## AuZrF₆ in P1̄
r²SCAN+rVV10 shifted to the HSE06 gap results
RI (long-wavelength limit): 1.64
ε∞: 2.68
real refractive index (589 nm): 1.67
optical anisotropy Δn in the long-wavelength limit: 0.113
optical birefringence at 589 nm: 0.145
Abbe value: 19

## YSbO₄ in I4₁/a
r²SCAN shifted to the HSE06 gap results
RI (long-wavelength limit): 1.95
ε∞: 3.82
real refractive index (589 nm): 1.99
optical anisotropy Δn in the long-wavelength limit: 0.040
optical birefringence at 589 nm: 0.042
Abbe value: 36